Simulation summary

1. bilayer of α-In2Se3-type In2S3 (fourfold side up) on α-In2Se3-type In2S3 (fourfold side down) in AbBcA CaBbC stacking, sites labeled bottom to top, uppercase for anions and lowercase for cations: optB86b-vdW (remark: not checked against measurements) interlayer shear mode of rigid layers 14.6 cm-1, interlayer breathing mode of rigid layers 27.2 cm-1